Simulation summary

wurtzite-type Al$_{0.67}$Sc$_{0.33}$N with zinc substituted on 2.08% and hafnium on 2.08% of the cation sites, cell and ions relaxed to zero stress, single Al$_{30}$Sc$_{16}$HfZnN$_{48}$ SQS cell / DFT (LDA) / static permittivity perpendicular to c (at fixed strain): 9.95 / static permittivity along c (at fixed strain): 14.56
wurtzite-structure Al$_{0.75}$Sc$_{0.25}$N with 8.33% of its cation sites occupied by Y, (0001) film, equibiaxial strain -1%, one SQS realization, cell contents Al$_{32}$Sc$_{12}$Y$_{4}$N$_{48}$ / r2SCAN+rVV10 (remark: not checked against measurements) / static permittivity perpendicular to c (at fixed strain): 9.61 / static permittivity along c (at fixed strain): 12.67
wurtzite GaN with B on 8.33% of the cation sites, (0001) film at -3% biaxial strain, one quasi-random Ga44B4N48 cell / DFT (r2SCAN) (remark: not checked against measurements) / static permittivity perpendicular to c (at fixed strain): 8.99 / static permittivity along c (at fixed strain): 11.09
wurtzite-type GaN with magnesium substituted on 6.25% and molybdenum on 2.08% of the cation sites, cell and ions relaxed to zero stress, single Ga$_{44}$Mg$_{3}$MoN$_{48}$ SQS cell / DFT (LDA) (remark: not checked against measurements) / static permittivity perpendicular to c (at fixed strain): 10.37 / static permittivity along c (at fixed strain): 11.81
wurtzite-structure AlN with 33.3% of its cation sites occupied by Dy, cell and ions relaxed to zero stress, single Al$_{32}$Dy$_{16}$N$_{48}$ SQS cell / DFT-PBEsol / static permittivity perpendicular to c (at fixed strain): 10.79 / static permittivity along c (at fixed strain): 14.01
wurtzite-phase AlN, (0001) film, biaxial in-plane strain of +1% / DFT-PBEsol (remark: not checked against measurements) / static permittivity perpendicular to c (at fixed strain): 8.42 / static permittivity along c (at fixed strain): 10.02
wurtzite-structure GaN with 33.3% of its cation sites occupied by Dy, cell and ions relaxed to zero stress, single Ga$_{32}$Dy$_{16}$N$_{48}$ SQS cell / hybrid DFT (HSE06) (remark: not checked against measurements) / static permittivity perpendicular to c (at fixed strain): 11.02 / static permittivity along c (at fixed strain): 14.13
wurtzite-type AlN with boron substituted on 8.33% and lutetium on 8.33% of the cation sites, cell and ions relaxed to zero stress, single Al$_{40}$B$_{4}$Lu$_{4}$N$_{48}$ SQS cell / DFT-PBEsol / static permittivity perpendicular to c (at fixed strain): 9.40 / static permittivity along c (at fixed strain): 11.09
wurtzite-type AlN with magnesium substituted on 8.33% and hafnium on 8.33% of the cation sites, (0001) film, equibiaxial strain 0%, one SQS realization, cell contents Al$_{40}$Mg$_{4}$Hf$_{4}$N$_{48}$ / DFT-PBEsol (remark: not checked against measurements) / static permittivity perpendicular to c (at fixed strain): 8.86 / static permittivity along c (at fixed strain): 11.57
wurtzite-structure AlN with 27.1% of its cation sites occupied by Sc, cell and ions relaxed to zero stress, single Al$_{35}$Sc$_{13}$N$_{48}$ SQS cell / hybrid DFT (HSE06) / static permittivity perpendicular to c (at fixed strain): 8.97 / static permittivity along c (at fixed strain): 11.95
wurtzite-type AlN with zinc substituted on 8.33% and titanium on 8.33% of the cation sites, (0001) film, equibiaxial strain -3%, one SQS realization, cell contents Al$_{40}$Zn$_{4}$Ti$_{4}$N$_{48}$ / DFT-PBEsol (remark: not checked against measurements) / static permittivity perpendicular to c (at fixed strain): 8.96 / static permittivity along c (at fixed strain): 11.14
wurtzite AlN doped with 8.33% La on the cation sites, with the dopants aligned in continuous columns along the c axis, σ = 0, Al$_{44}$La$_{4}$N$_{48}$ supercell / hybrid DFT (HSE06) / static permittivity perpendicular to c (at fixed strain): 9.42 / static permittivity along c (at fixed strain): 10.17
wurtzite-structure Al$_{0.75}$Sc$_{0.25}$N with 6.25% cation-site occupancy by zirconium and 2.08% charge-compensating metal-site vacancies, cell and ions relaxed to zero stress, single Al$_{32}$Sc$_{12}$Zr$_{3}$N$_{48}$ SQS cell / r2SCAN+rVV10 / static permittivity perpendicular to c (at fixed strain): 9.64 / static permittivity along c (at fixed strain): 15.10
wurtzite-type GaN with zinc substituted on 8.33% and silicon on 8.33% of the cation sites, cell and ions relaxed to zero stress, single Ga$_{40}$Zn$_{4}$Si$_{4}$N$_{48}$ SQS cell / hybrid DFT (HSE06) (remark: not checked against measurements) / static permittivity perpendicular to c (at fixed strain): 9.52 / static permittivity along c (at fixed strain): 10.65
wurtzite BeO with Zn on 41.7% of the cation sites, stress-free, one quasi-random Be28Zn20O48 cell / DFT (r2SCAN) (remark: not checked against measurements) / static permittivity perpendicular to c (at fixed strain): 8.93 / static permittivity along c (at fixed strain): 9.17 / optical permittivity perpendicular to c: 3.42 / optical permittivity along c: 3.50
wurtzite AlN with Y on 33.3% of the cation sites, (0001) film at +2% biaxial strain, one quasi-random Al32Y16N48 cell / DFT-PBEsol (remark: not checked against measurements) / static permittivity perpendicular to c (at fixed strain): 11.28 / static permittivity along c (at fixed strain): 15.79